First-principles data

Task: estimate the r²SCAN on HSE06 geometries result for silicon replacing gallium next to an oxygen interstitial (Si_Ga–O_i) in monoclinic ZnGaInO4 (P2/m, #10) (Ga and Zn ordered in rows, charge 0, spin 1/2, about C1 symmetry, nucleus: In with 6 O at 2.14 to 2.26 Å, 3.59 Å from the atom with the most spin) (remark: this charge is never the stable one).
Answer: net spin on the atom (in its Voronoi cell) 0.000 electrons

Task: estimate the r²SCAN+rVV10 result for a Hf atom (in Cl3Hf; bonded to 3 Cl, and to O of the surface) of the adsorbed product of the step O-H* + HfCl4 → O-HfCl3* + HCl on α-cristobalite SiO2(101) surface with 2.4 OSi(CH3)3 and 2.4 OH groups per nm² (adsorbed at an areal density of 0.61/nm²) (remark: one of several forms of this termination; the product may have lower forms).
Answer: shortest bond length Hf-Cl 2.30 Å, longest bond length Hf-Cl 2.34 Å, bond length Hf-O (to the surface) 1.91 Å and height above the adsorbate-free surface's top heavy atom -1.6 Å

Task: estimate the transition-state theory on RPBE//r²SCAN+rVV10 result for the reaction O-H* + O-ZrCl3* → (O)2ZrCl2* + HCl (later ligand exchange; following O-H* + ZrCl4 → O-ZrCl3* + HCl; the grafted Zr is bonded to one O and two OH of the surface) on hydroxylated α-Al2O3(0001), with 15.3 bridging OH per nm² (1.37 nm² cell) (remark: r2SCAN+rVV10 missed its lab check on barriers; other bonds change too; the products lie above the transition state).
Answer: log10 of the rate constant of crossing the barrier in s⁻¹ (100 °C) -5.2, log10 of the rate constant of crossing the barrier in s⁻¹ (200 °C) -1.3, log10 of the rate constant of crossing the barrier in s⁻¹ (300 °C) 1.3 and log10 of the rate constant of crossing the barrier in s⁻¹ (400 °C) 3.1

Task: estimate the rev-vdW-DF2 result for W substituting for one Mo atom 0.7 Å beneath the stepped Mo(321) surface.
Answer: height of W above the clean surface's top atoms -0.75 Å, displacement of W from the lattice site 0.01 Å, distance from W to the nearest Mo 2.59 Å, Bader charge of W -0.12 e and largest displacement of a host atom 0.02 Å